First-principles data

Task: estimate the DFT-r2SCAN result for C6 La1 Mn3 Th2 in Amm2.
Answer: net moment 0.68 μB per atom

Q: What does DFT-r2SCAN give for Cu3 Mo1 O6 in P1̄?
A: The net moment is 0.00 μB per atom.

Q: What does r2SCAN+rVV10 give for SiP2N4S in Pca21?
A: The net moment is 0.00 μB per atom.

Q: What does r2SCAN+rVV10 give for Bi1 O6 Sc3 in P2₁/m?
A: The net moment is 0.00 μB per atom.

Q: What does r2SCAN+rVV10 give for Cu1 S4 Sb1 Ti1 in Pnma?
A: The net moment is 0.00 μB per atom.

Q: What does r2SCAN+rVV10 give for Al4 As2 Se3 in Pnma?
A: The net moment is 0.00 μB per atom.

Q: What does r2SCAN+rVV10 give for As4 Sb2 Zn3 in Fd3̄m?
A: The net moment is 0.00 μB per atom.

Task: estimate the DFT-r2SCAN result for Ga1 Hf1 N2 in R3̄m.
Answer: net moment 0.00 μB per atom

Q: What does vdW-DF3-opt2 give for Sb2 Te3 in R3̄m?
A: The net moment is 0.00 μB per atom.

Q: What does DFT-r2SCAN give for Cu1 Ni1 Pd3 Se4 in P2₁?
A: The net moment is 0.00 μB per atom.

Q: What does r2SCAN+U give for LaV3O6 in C2/m?
A: The net moment is 0.20 μB per atom.

Q: What does r2SCAN+U give for Eu1 O4 Pr1 Ti1 in P1̄ (remark: 4f moments left out)?
A: The net moment is 1.14 μB per atom.

Q: What does DFT-r2SCAN give for Lu2 O5 Sr2 in Cmc2₁?
A: The net moment is 0.00 μB per atom.

Task: estimate the DFT-r2SCAN result for Cr3 Gd2 S12 in P1̄.
Answer: net moment 0.00 μB per atom

Task: estimate the DFT-r2SCAN result for Cu4 O4 Ta1 in P1 (remark: the magnetic order is undecided).
Answer: net moment 0.00 μB per atom

Task: estimate the r2SCAN+U+rVV10 result for Co2Sb2O5 in C2/m.
Answer: net moment 0.00 μB per atom

Q: What does DFT-r2SCAN give for Ag1 Fe2 Pd1 in P4/nmm (remark: the magnetic order is undecided)?
A: The net moment is 0.66 μB per atom.

Task: estimate the r2SCAN+rVV10 result for Cu2 La1 Pd1 in Cmcm.
Answer: net moment 0.00 μB per atom

Q: What does DFT-r2SCAN give for F6 K1 Na1 Ti1 in P2₁2₁2₁?
A: The net moment is 0.00 μB per atom.

Q: What does DFT-r2SCAN give for Be1 Ga1 N5 Sc2 Zr1 in P3m1?
A: The net moment is 0.00 μB per atom.

Q: What does DFT-r2SCAN give for Ca6 Nb1 O8 in Fm3̄m?
A: The net moment is 0.00 μB per atom.

Q: What does r2SCAN+rVV10 give for La2 O6 W1 in Pbca?
A: The net moment is 0.00 μB per atom.

Q: What does r2SCAN+rVV10 give for La1 Ni2 Te5 Y1 in Cmcm?
A: The net moment is 0.00 μB per atom.

Task: estimate the DFT-r2SCAN result for Si4CN4 in Pna21.
Answer: net moment 0.00 μB per atom

Task: estimate the DFT-r2SCAN result for RbCaVO4 in P21/m.
Answer: net moment 0.00 μB per atom

Task: estimate the DFT-HSE06 result for KLaRe2O6 in Cmmm.
Answer: net moment 0.00 μB per atom

Q: What does DFT-r2SCAN give for Be1 H7 K1 Os1 in P1̄?
A: The net moment is 0.00 μB per atom.

Q: What does optB88-vdW give for Nb2SeS2 in P21/m?
A: The net moment is 0.00 μB per atom.

Q: What does r2SCAN+rVV10 give for Bi5 Sc1 Sn3 in P6̄m2?
A: The net moment is 0.00 μB per atom.

Task: estimate the r2SCAN+U result for YNiNbO5 in P-1 (remark: the magnetic order is undecided).
Answer: net moment 0.12 μB per atom

Task: estimate the DFT-r2SCAN result for Cr1 Rh1 Sn2 in Amm2.
Answer: net moment 0.00 μB per atom

Task: estimate the r2SCAN+U+rVV10 result for Cl6 Fe1 Mo1 in P3̄1m.
Answer: net moment 0.00 μB per atom